compound, symmetry, case, method, remark, result
S₄TaW, "P3̄m1, trigonal", "neutral S antisite on the W site (SW), 48-atom supercell", PBE+D3(BJ), -, density of states within about 0.4 eV of the Fermi energy 0.413 states/eV per atom
wurtzite CdTe, "P6₃mc, hexagonal", "neutral O in an interstitial position (Oᵢ), Te-rich environment, 36 atoms per supercell", GGA-PBEsol, -, formation energy -0.22 eV
YScInN3, Imm2, "(010) surface, 7.0 Å film", HSE03, -, theoretical direct band gap 2.326 eV
CuO₂Sn, "P4mm, tetragonal", -, PBE+D3(BJ), -, mean atomic volume 15.1 Å³/atom
Cl₁₂Cs₄GeTi, "R3̄m, rhombohedral", "neutral Cl monovacancy (VCl) (next to 1 Ti), 36-atom supercell", r²SCAN, "doubtful: the moment doesn't fit the electron count, so bands are partly filled on this k-mesh", total magnetic moment per cell 0.604 μB; highest spin moment of any atom 0.528 μB
BrCl₅Mg₃, -, 2D form, r2SCAN+D3(BJ), -, conduction band minimum below the vacuum level 1.59 eV
Zn2SO, P4/mmm, -, revPBE, -, lowest Γ-point phonon frequency excluding acoustic modes (imaginary reported as negative) -157.8 cm^-1
InPdSn, "P3m1, trigonal", "(112̄0) surface, t_film = 6.8 Å", r²SCAN, -, WF 4.32 eV